First-principles data

At the PBEsol on HSE06 geometries level, a Cr_i center in Si (charge +1, spin 5/2, about Td symmetry, nucleus: Cr with 10 Si at 2.47 to 2.76 Å, part of the defect and with the most spin) (remark: not checked against measurements) shows a quadrupole coupling eQVzz/h of ⁵³Cr of 0.00 MHz.